{"formula": "grain boundary diffusion of Mg along the Σ5 (210)[001] symmetric tilt grain boundary in fcc Rh", "xc": "r2SCAN meta-GGA", "remark": "this method missed its lab check", "Mg_Rh–V_Rh pair migration barrier along [001] [eV]": 1.70, "Mg_Rh–V_Rh pair migration barrier along [1-20] [eV]": 1.98, "E_m(Mg_i) along [001], interstitial or interstitialcy [eV]": 1.18, "E_m(Mg_i) along [1-20], interstitial or interstitialcy [eV]": 1.56}